copper chromium oxide (CuCrO4) (Cmcm), element: Cu by PBEsol+U+V => mean U by linear response 9.69 eV, mean V to the ligands by linear response 1.20 eV, d share of the valence-band top by PBEsol+U+V 9 %
orthorhombic CrVO4, element: Cr by PBEsol+U+V => mean U by linear response 6.86 eV, mean V to the ligands by linear response 1.33 eV, d share of the valence-band top by PBEsol+U+V 12 %